Computed values

## cubic AlCLa3 (Pm-3m)
PBEsol results
volumetric mass density: 5.598 g/cm^3
average nearest-neighbor distance: 2.779 Å
unit-cell edge length a: 5.132 Å
mean C-site bond distance (CN = 6): 2.566 Å

## trigonal AlGaIn2O4 (P-3m1)
PBEsol results
volumetric mass density: 6.638 g/cm^3
average nearest-neighbor distance: 2.040 Å
unit-cell edge length a: 2.947 Å
cell length c: 12.98 Å
mean In-site bond distance (CN = 2): 2.256 Å

## cubic InIr (Pm-3m), +2% isotropic strain within the (001) plane
PBE results
volumetric mass density: 14.69 g/cm^3
average nearest-neighbor distance: 2.827 Å
d_min(Ir–first shell): 2.827 Å
maximum first-shell bond length around iridium: 2.827 Å
lattice strain perpendicular to the (001) planes: -3.373 %

## rhombohedral GeMg2O6Sn (R3)
LDA results
volumetric mass density: 5.455 g/cm^3
average nearest-neighbor distance: 1.941 Å
unit-cell edge length a: 5.087 Å
cell length c: 13.69 Å
mean Sn-site bond distance (CN = 6): 2.065 Å

## InGaNSb (R3m)
PBEsol results
volumetric mass density: 6.201 g/cm^3
average nearest-neighbor distance: 2.182 Å
unit-cell edge length a: 3.879 Å
cell length c: 19.75 Å
mean N-site bond distance (CN = 4): 2.211 Å

## Al4PAsSb2 (Pm)
PBE results
volumetric mass density: 3.666 g/cm^3
average nearest-neighbor distance: 2.490 Å
unit-cell edge length a: 5.890 Å
unit cell dimension b: 4.187 Å
cell length c: 8.401 Å
lattice angle β of the conventional cell: 90.02 deg

## MgHg5S6 (P3m1)
PBEsol results
volumetric mass density: 6.756 g/cm^3
average nearest-neighbor distance: 2.523 Å
unit-cell edge length a: 4.143 Å
cell length c: 20.17 Å
mean Hg-site bond distance (CN = 4): 2.544 Å

## Pb4SSeTe2 (P2/m)
PBE results
volumetric mass density: 7.792 g/cm^3
average nearest-neighbor distance: 3.115 Å
unit-cell edge length a: 7.762 Å
unit cell dimension b: 4.481 Å
cell length c: 7.766 Å
lattice angle β of the conventional cell: 109.4 deg

## hexagonal ordered Ge1.5Si0.5C (P6_3/mmc)
PBEsol results
volumetric mass density: 5.916 g/cm^3
average nearest-neighbor distance: 2.226 Å
unit-cell edge length a: 3.142 Å
cell length c: 17.73 Å
Ge-site bond distance averaged over the first neighbor shell: 2.191 Å

## HfVNi2 (P4/mmm)
PBEsol results
volumetric mass density: 10.55 g/cm^3
average nearest-neighbor distance: 2.537 Å
unit-cell edge length a: 2.966 Å
cell length c: 6.204 Å
mean V-site bond distance (CN = 8): 2.456 Å

## orthorhombic O9Sr3TiZr2 (Cmmm)
PBEsol results
volumetric mass density: 5.284 g/cm^3
average nearest-neighbor distance: 2.118 Å
unit-cell edge length a: 5.727 Å
unit cell dimension b: 17.28 Å
cell length c: 4.047 Å
Sr-site bond distance averaged over the first neighbor shell: 2.693 Å

## tetragonal ordered AuAl1.25Ga0.75 (P-42m), ordered, space group P-42m, 42% unlike pairs
PBE results
volumetric mass density: 8.269 g/cm^3
average nearest-neighbor distance: 2.623 Å
unit-cell edge length a: 6.123 Å
cell length c: 6.064 Å

## monoclinic C3Nb2Ta (Cm)
r²SCAN results
volumetric mass density: 9.625 g/cm^3
average nearest-neighbor distance: 2.261 Å
unit-cell edge length a: 7.801 Å
unit cell dimension b: 3.055 Å
cell length c: 6.020 Å
lattice angle β of the conventional cell: 104.4 deg

## rhombohedral C2CoNiO6 (R-3)
LDA results
volumetric mass density: 4.663 g/cm^3
average nearest-neighbor distance: 1.435 Å
unit-cell edge length a: 4.545 Å
cell length c: 14.19 Å
mean Ni-site bond distance (CN = 6): 2.019 Å

## monoclinic IrRu3Si4 (Pm)
PBEsol results
volumetric mass density: 9.431 g/cm^3
average nearest-neighbor distance: 2.429 Å
unit-cell edge length a: 5.732 Å
unit cell dimension b: 2.943 Å
cell length c: 6.343 Å
lattice angle β of the conventional cell: 90.25 deg

## orthorhombic Sb2W (Pnnm)
PBEsol results
volumetric mass density: 10.49 g/cm^3
average nearest-neighbor distance: 2.743 Å
unit-cell edge length a: 6.441 Å
unit cell dimension b: 6.985 Å
cell length c: 3.008 Å
mean W-site bond distance (CN = 6): 2.753 Å